At the optB88-vdW level, PH3 adsorbate on a clean TiSi2(001) substrate (C54 phase) (molecular adsorbate, areal density 0.64 nm⁻²) (remark: the thin slab distorts; the surface is metastable, as it has a lower form; at best metastable, as a reacted form is lower in r2SCAN+rVV10) shows a shortest bond from adsorbate P to surface Ti of 2.58 Å. At the r2SCAN+rVV10 level, the etch step (*O)SiF3 + H2S(g) → *OH + SiF3(SH)(g) (H2S breaking the last Si-O back bond; once the site has reacted with 2 HF) on α-cristobalite SiO2(101) with 4.9 single silanols per nm² (1.63 nm² cell) shows a length of the new O-H bond in the product of 0.98 Å. According to r2SCAN+rVV10, the reaction Si-N + NH3 → Si-NH2 + H-N of one molecule with one Si-N bond in amorphous Si2N2O (at one 1.72 Å bond picked as typical, with the attacked Si bonded to 4 N, and the leaving N to 3 Si at angles of 118° and 128° to the bond, in the product) (remark: a learned potential made the glass; other bonds change too; the attacked bond doesn't fully break) has a distance from the attacked Si to the leaving N of 1.96 Å, a distance from the attacked Si to the molecule's N of 1.80 Å, a distance from the molecule's N to the transferred H of 3.24 Å and a distance from the leaving N to the transferred H of 1.03 Å. According to ωB97X-D3(BJ), gaseous As(OEt)2⁻ (singlet, anion of: diethoxoarsenic) has a As-O distance (center to ligand) of 1.865 Å and a O-As-O angle of 99 degrees. At the rev-vdW-DF2 level, an adlayer of RhCp on Rh(211) (periodic surface cell of 1.78 square nanometres) shows a work function (4.5 per nm²) of 4.29 eV and a mean Bader charge per adsorbate (4.5 per nm²) of -0.08 e. At the PBE0-D3(BJ)//ωB97X-D3(BJ) level, the MnI(CO)2⁻ + CO channel of dissociative attachment to MnI(CO)3 in the gas phase (remark: not checked against measurements; the double hybrid and the other functionals disagree; a ground state's spin is unsure) shows a thermochemical threshold energy at 0 K of -1.15 eV. At the RPBE on rescaled PBEsol geometries level, adsorbed S* on the (100) facet of copper in Fm-3m ((9 -1 1) vicinal without reconstruction, 11.4 Å wide terraces separated by steps running along [011], S–S spacing 7.6 Å parallel to the steps) (remark: not checked against measurements; the binding is too near zero to tell its sign) shows a binding energy to the step (from its best terrace site to its best step site, positive if it gathers at steps) of 0.02 eV, a change in the step energy per length (on moving the S from the terrace to the step) of -2 meV/Å, a log10 of the ratio of its best step site's occupancy to its best terrace site's (dilute Boltzmann estimate at 25 °C) of 0.3, a log10 of the ratio of its best step site's occupancy to its best terrace site's (dilute Boltzmann estimate at 200 °C) of 0.2 and a log10 of the ratio of its best step site's occupancy to its best terrace site's (dilute Boltzmann estimate at 400 °C) of 0.1. According to ωB97M-V/C-PCM//B3LYP-D4, the aqueous cleavage of the Si-Ge bond of Si(OSiH3)3-GeH3 (a cluster model of SiGe under its native oxide) by HF (3 additional explicit water molecules, 1 M etchant, associative mechanism) (remark: this method missed its lab check; ωB97M-V's barriers for Ge and SiGe are far above those from measured etch rates) has a Gibbs energy barrier at 25 °C (largest rise from the reactants or any minimum reached first) of 92.6 kJ/mol and a log10 of the Eyring rate per bond in s⁻¹ (25 °C, 1 mol/L of etchant) of -3.4. At the r2SCAN level, Al on Mo's site in a stack of monoclinic HfO2(010) between Mo(110) electrodes with 5.6 more O per nm² (in the interfacial atomic layer of the electrode at interface 1, 9 Mo and 2 O nearest neighbours, areal density 9.4×10¹³ cm⁻²) (remark: one site in one model; not checked against measurements) shows a formation energy at the electrode's Fermi level (against fcc Al and bcc Mo) of -1.16 eV. At the harmonic transition-state theory on rev-vdW-DF2 level, the reaction CH3CHOH* → CH2CHOH* + H* on Ni(111) (remark: this method missed its lab check on barriers) shows a log10 of the forward rate constant in s⁻¹ (200 °C) of 9.4, a log10 of the forward rate constant in s⁻¹ (300 °C) of 10.0, a log10 of the forward rate constant in s⁻¹ (400 °C) of 10.5 and a log10 of the backward rate constant in s⁻¹ (300 °C, per site at unit coverages) of 6.3. According to HSE06-D3(BJ) on r2SCAN+rVV10 geometries, one CH4 molecule on free-standing monolayer h-BN with a triangular nine-atom hole (six B and three N) whose 9 rim atoms each carry one H (remark: r2SCAN+rVV10 missed its lab check on the few such cases measured; partly strain, at r2SCAN+rVV10's lattice constant) has an energy relative to the free gas (at the transition state for passing through) of 0.069 eV and a barrier to pass through the sheet from its physisorption well of 0.251 eV. At the r2SCAN+rVV10 on rev-vdW-DF2 geometries level, an ordered monolayer of the carboxylic acid C9H18O2 (R-COOH → RCOO* + ½ H2, R = octyl) on pristine Co(0001) (remark: this kind of calculation missed its lab check) shows a packing density with the lowest energy per molecule (out of 3.81, 4.76 and 5.44) of 4.76 molecules/nm². According to ωB97X-D3(BJ), gaseous OsMe2⁻ (quartet, anion of: dimethylosmium) has a Hirshfeld charge on the Os atom of -0.18 e, a Hirshfeld charge on each methyl ligand of -0.41 e, a Hirshfeld spin population on the Os atom of 2.83 and a Hirshfeld spin population on each methyl ligand of 0.08. According to PBEsol + Kubo-Greenwood, randomly located carbon vacancy defects (V_C) in tungsten carbide in P-6m2 (C-site fraction 24%, overall site fraction 11.8/100, no phonons, direction-averaged) (remark: not checked against measurements) has a residual resistivity of 164 μΩ cm and a residual resistivity per defect concentration of 14 μΩ cm per % of sites. At the DD-PBE0 level, self-trapped holes (a peroxide at charge +2) in amorphous InGaZnO4 of low density (5.53 g/cm³) (on atoms within a few Å of an O site at the top of the valence band, originally bonded to Ga at 2.00 Å, Zn at 2.06 Å, In at 2.08 Å, In at 2.16 Å) (remark: a learned potential made the glass; not checked against measurements, and a related check on crystals missed; a single hole may be bound too weakly; one site in one model; includes a lasting rearrangement of the glass; a lower form of another sort isn't counted) shows a transition level below conduction band (+2/+1) of 2.31 eV, a transition level below conduction band (+1/0) of 2.46 eV, a transition level above valence band (+2/+1) of 1.37 eV and a transition level above valence band (+1/0) of 1.22 eV. At the HSE06 + transition-state theory with a kT/h prefactor level, a single oxygen vacancy near the interface between (100)-oriented orthorhombic Hf0.5Zr0.5O2 and the amorphous SiO2 beneath it (0.3 Å into the orthorhombic Hf0.5Zr0.5O2 from interface 1, total charge 0, reaction: the O vacancy + H2 → 2 H on its cations) (remark: one path at one site in one model; the bonds that change differ from those named; the reactants have a lower arrangement; not checked against measurements) shows a log10 of the zero-point-corrected forward rate per second (at 125 °C) of 1.9 and a log10 of the zero-point-corrected forward rate per second (at 400 °C) of 6.6. According to RPBE on rescaled r2SCAN geometries, interstitial S in W in Im-3m (under 1 bar each of H2S and H2, if no compound forms) (remark: not checked against measurements) has a log10 of the solubility in S atoms per host atom (100 °C) of -85.7, a log10 of the solubility in S atoms per host atom (400 °C) of -48.6 and a log10 of the solubility in S atoms per host atom (800 °C) of -31.3. At the LAK on r2SCAN geometries level, an O atom (neighbours Ga at 1.81 Å (which has 4 O), Ga at 1.85 Å (4 O), Ga at 2.01 Å (4 O); 2.73 Å from the defect) at an O vacancy (charge +1; the missing O was bonded to 3 Ga; nearest metals Ga at 1.7 Å, Ga at 1.9 Å, Ga at 2.5 Å, Ga at 3.0 Å and Ga at 3.5 Å) in amorphous Ga2O3 (remark: a learned potential made the glass; this form is never the stable one in HSE06) shows a net s spin on the atom (in its PAW sphere) of 0.005 electrons and a net p spin on the atom (in its PAW sphere) of 0.056 electrons. At the ωB97M-V//PBE0-D3(BJ) level, gaseous Bi(OH)2 shows a ground-state spin multiplicity of 2. At the ωB97M-V/SMD//B3LYP-D4 with no outer waters level, Ba(C2H4O7P2)(H2O)6²⁻ (aq) (distorted capped square antiprismatic, singlet, ligand bound by 3 phosphoryl O, protonated at alcohol O; ligand, in any protonation state: 1-hydroxyethane-1,1-diphosphonate) shows a highest Wiberg bond order from Ba to the ligand's phosphoryl O of 0.06, a lowest Wiberg bond order from Ba to water of 0.03 and a highest Wiberg bond order from Ba to water of 0.04. According to HISS, interstitial H near the interface of nitrided SiO2 on 4H-SiC(11-20) (3.8 Å into the 4H-SiC from interface 2, bonded to 1 C + 1 Si at charge +1, bonded to 3 Si at charge -1) (remark: one site in one model; the same calculation in HSE06 missed its lab check) has a transition level above valence band of 4H-SiC (+1/-1) of 2.16 eV. At the rev-vdW-DF2 level, cyclo-CCH2CH2CCHCH2CH2CH adsorbed on Ir(211) shows a shortest bond from adsorbate C to surface Ir of 2.06 Å and a longest C-C bond length within the adsorbate of 1.55 Å. At the PBE0-D3(BJ) level, gaseous [Mo(OMe)4]2 (remark: a ground state's spin is unsure) shows an energy of the quintet relative to the singlet of 3.0 kJ/mol. At the r2SCAN+rVV10 level, one Ar atom in borosilicate glass with an atomic ratio B:Si = 4:15 (modeled as Si30B8O72) (one cell's permeation bottleneck, inside a 7 Si/3 B/10 O ring, center 2.34 Å from the nearest original glass atom position, tightest contact 2.71 Å from Ar to B) (remark: not checked against measurements; the glass is a bond-switching model) shows a barrier to permeation (highest point of the easiest path through the glass, relative to the free gas) of 0.43 eV, a barrier to diffusion (highest point of the easiest path through the glass, relative to the lowest site) of 0.72 eV and a zero-point correction to the barrier to permeation of 0.02 eV.